DFT results

r2SCAN+U predicts that K3Co2F7 [C2] (at 300 K) has a frequency below which phonons contribute 50% of κL in 100 nm grains of 77 cm^-1 and a frequency below which phonons contribute 90% of κL in 100 nm grains of 317 cm^-1.

r2SCAN+SOC predicts that Sr3Rh8B6 [Fmmm] (remark: The undoped crystal's own electrons and holes change the coefficient by 10 μV/K or more up to 10²¹ per cm³ at 300 K, up to 10²¹ at 600 K and up to 10²¹ at 900 K, and the second set's often at heavier doping and lower temperature too. Those values, of which some even have their sign reversed, hang on the overlap, and on giving electrons and holes the same relaxation time. r2SCAN can close a real gap) has a thermoelectric power of the undoped crystal parallel to the a axis at room temperature of 0 μV/K and an intrinsic Sbb(300 K) of 4 μV/K.

r²SCAN predicts that LaAu2ZnGe [I-4m2] has an absolute value of the nuclear quadrupole coupling constant of gold of 154 MHz and a highest nuclear quadrupole resonance frequency of gold of 77.3 MHz.

r²SCAN predicts that CaAu2In4 [Cmmm] has an absolute value of the nuclear quadrupole coupling constant of gold of 295 MHz and a highest nuclear quadrupole resonance frequency of gold of 149 MHz.

r2SCAN+SOC predicts that V4WMn [P2/m] has an orbital moment of Mn with magnetisation in the [−0.06 0 1] direction of 0.002 Bohr magnetons and an orbital contribution to the Mn magnetic moment with spins oriented along the a axis of 0.009 Bohr magnetons.

r2SCAN with HSE06 band edges gives O vacancy in monoclinic AlNbO4 [C2/m] (site 4i at 0.14 0 0.03) a classical hole capture barrier from the configuration coordinate diagram (initial charge +1) of 1.04 eV.

r²SCAN gives the copper 2p core state in orthorhombic copper(II) niobate (reference: copper, in space group 225) (remark: Divalent Cu's line probably comes out about 2 eV too low, so even the shift's sign may be wrong) a core-level binding energy referenced to the VBM of 930.64 eV, a core-electron binding energy shift (ΔCEBE) of -2.06 eV and a screening contribution to ΔEB of -1.26 eV.

r²SCAN predicts that La6CoIr2Au [R3] has a Vzz at the Au nucleus of -9.96 ×10²¹ V/m² and an asymmetry parameter of the electric field gradient at Au of 0.00.